First-principles data

Compound  Space group  Case  Functional  Remark  Result
α-cristobalite SiO2(101) bearing 4.9 Si-H bonds per nm²  -  Al atom (bonded to 3 Cl, and to O of the surface) of intact adsorbed AlCl3, adsorbed at an areal density of 0.61/nm²  PBEsol ΔSCF on r²SCAN+rVV10 geometries  not checked against measurements  XPS chemical shift of Al 2p3/2 vs. Al bonded to 3 Cl in AlCl3(g) -2.01 eV
clean (111) surface of iridium  -  band of the Mo-O stretch of O bonded to Mo (one mode per cell) at the reacting site after the step MoO2Cl* → MoO2* + Cl* (earlier: MoO2Cl2 dissociates at its bond to Cl), slab model with a cell area of 1.0 nm²  rev-vdW-DF2  not checked against measurements; the product may have lower forms  IR intensity per cell with the field normal to the surface 76 km/mol
rutile GeO2  P42/mnm  Zn on Ge's site, charge -1, spin 1/2, about D2h symmetry, nucleus: Ge with 6 O at 1.84 to 1.93 Å, 2.87 Å from the atom with the most spin, mean of 2 alike  r²SCAN on HSE06 geometries  -  ⁷³Ge quadrupolar coupling constant -23.0 MHz; Voronoi atomic spin population ρ -0.003 electrons
the gas-phase oxidative addition Rh(acac)(CO) + GeH4 → RhH(GeH3)(acac)(CO)  -  acac: acetylacetonate  ωB97X-D3(BJ)  -  Hirshfeld stockholder charge of the first reactant's rhodium atom 0.26 e; Ge–H interatomic distance for the bond undergoing reaction in the second reactant 1.53 Å; Ge-H Mayer BO (reacting bond, reactant 2) 0.96; germanium partial charge in reactant 2 (Hirshfeld scheme) 0.24 e
monoclinic Ga2O3  -  In incorporated on the Ga sublattice neighboring Si incorporated on the Ga sublattice, charge +1, at a 6-fold site of Ga and a 4-fold site of Ga, C1 symmetry, local vibrational mode: the highest of 4, mainly a stretch of O-Si  HSE06 at r²SCAN's lattice  its lab check passed, but had no case like this  vibrational frequency in the harmonic approximation 914 cm-1
Mo  Im-3m  ordered alloy with Ti substituting for 1 of 16 Mo atoms, Mo15Ti cell in Pm-3m, no net charge, uniaxial-stress tension in [100], other stress components zero  r2SCAN  -  dilatation at 15% applied strain in tension 6.0 %; dilatation at 17.5% applied strain in tension 6.2 %
RhSi  Pnma  solute Pt atoms, Δμi ≤ 0 and vacancy E_f ≥ 0 as the only bounds on the rich limits, no limits from other compounds  optB86b-vdW on r²SCAN geometries  the same calculation in r2SCAN missed its lab check  Rh-rich equilibrium activation enthalpy of diffusion via V_Rh, with its most stable site as the zero of energy 5.41 eV; activation energy for Rh-vacancy-mediated diffusion at equilibrium under Si-rich conditions, referenced to the most stable site 3.84 eV
reaction Cu(hfac)(cod)* → Cu(hfac)* + cod* on Al-terminated θ-CuAl2(001) precovered with 3.8 CH3 per nm²  -  1.83 nm² cell, cod: 1,5-cyclooctadiene, hfac: hexafluoroacetylacetonate  r²SCAN+rVV10//rev-vdW-DF2  the same calculation in rev-vdW-DF2 missed its lab check on clean surfaces' barriers; the saddle has no imaginary mode on a rigid slab; the surface itself rearranges; the search may have missed a lower arrangement of the layer; the clean surface's value is doubtful; further bonds break past the saddle  transition-state destabilization relative to the clean surface, both energies referenced to the gas (positive = less stable) -0.23 eV
AlFI2* → AlI2* + F* on the Al-terminated D0₂₃ ZrAl3(110) surface  -  -  optB88-vdW//rev-vdW-DF2  the same calculation in rev-vdW-DF2 missed its lab check  activation energy from the adsorbed reactant 0.47 eV; transition-state energy referenced to the vapor-phase reactant -2.14 eV
m-Hf0.5Zr0.5O2 (001) slab in vacuum (P21/c, 6 cation layers)  -  Hf and Zr in alternate planes, 2×1 cell, bare, doped with 1 N for O and 1 F for O per 53 Å² cell, dopants in the outermost cation layer at the face with the lower vacuum level before doping  r²SCAN+rVV10  not checked against measurements; the k-mesh can miss a band edge  E_vac − E_VBM at the face with the higher vacuum level before doping 7.94 eV; ionisation energy at the face with the lower vacuum level before doping 7.34 eV; electron affinity at the face with the higher vacuum level before doping 3.73 eV; EA on the side with the lower vacuum level before dopant incorporation 3.12 eV; calculated energy gap (counting any surface states) 4.21 eV
a shorted capacitor of wurtzite Al0.86B0.14N (0001) between N-ended WN(0001) electrodes  -  8 cation planes thick, ordered alloy with zigzag chains of the rarer cation, NiAs-type WN strained to fit the film, abrupt single-domain model  r²SCAN+rVV10  not checked against measurements; the electrode is strained by up to 5.5%; an electrode reconstructed  polarisation along the film normal at mid-thickness as a proportion of its bulk value 101 %
simulation model 2 of a non-crystalline SiO2 layer over non-crystalline InGaZnO4  -  added N atom (bonded to 1 O at 1.50 Å, 1 Si at 1.74 Å and 1 In at 2.12 Å; 1.6 Å into the amorphous SiO2 from the interface) at an O vacancy with added N (charge +1; 1.6 Å into the amorphous SiO2 from the interface) in a stack  HSE06 ΔSCF  atoms' shifts narrowly missed their lab check; one small model of the interface  N 1s BE vs. amorphous InGaZnO4 VBM (calibrated to one measured line) 397.02 eV
structurally amorphous Ti60Si15C25  -  quenched from the melt  LDA on PBEsol geometries  some light atoms bonded to each other; a learned potential made the glass  D(EF) 0.73 states/(eV atom)
non-crystalline InGaZnO4 formed by cooling at 3 kelvin per picosecond  -  O atom (bonded to 1 In and 2 Ga; to 1 In, 2 Ga and 1 Zn without the defect; 2.57 Å from the defect) at an O vacancy with one H 3.4 Å away (charge -1; as H on metal; the missing O was bonded to 2 Ga and 2 Zn; the metals nearest to the vacant site are Zn at 1.3 Å, Zn at 1.6 Å, Ga at 2.3 Å, In at 2.8 Å and Ga at 3.2 Å)  r2SCAN  such values missed their lab check; a learned potential made the glass; it may ionize in a larger cell; metals trap two of the electrons, and in HSE06 such forms are almost never as stable as charge +1; the sign means little, as η is near 1  oxygen-17 quadrupolar coupling C_Q -3.97 MHz; η (EFG) 0.94
formation of CH3B(CH3)GeH2CH3 from B(CH3)3 and GeH2 via gas-phase insertion  -  -  transition-state theory with Eckart tunneling on PW6B95-D3(BJ)//ωB97X-D3(BJ)  the same calculation in ωB97M-V missed its lab check on rates; overstated, as the saddle lies below the reactants; may be far slower at low pressure  log10(k∞/cm³ molecule⁻¹ s⁻¹) at 100 °C -9.4; log10(k∞/cm³ molecule⁻¹ s⁻¹) at 200 °C -9.5; log10(k∞/cm³ molecule⁻¹ s⁻¹) at 300 °C -10.0; log10(k∞/cm³ molecule⁻¹ s⁻¹) at 400 °C -10.5
carbon-doped oxide (SiCOH) with one CH3 for every three Si (amorphous Si30C10O55H30 model)  -  reaction Si-CH3 + H2S → Si-SH + CH4 of one molecule with one Si-CH3 bond, one site picked for a low-lying TS, d(Si–C) = 1.84 Å, attacked Si bound to 3 O + 1 C, leaving C to 3 H + 1 Si, ∠Si–C–X = 111°, 111°, 111°  r²SCAN on r²SCAN+rVV10 geometries  the same calculation in r2SCAN+rVV10 missed its lab check on reaction energies; the glass is a bond-switching model  ΔE_rxn (vs. free molecule + empty glass, by-product removed to the gas phase, negative = favourable) -0.61 eV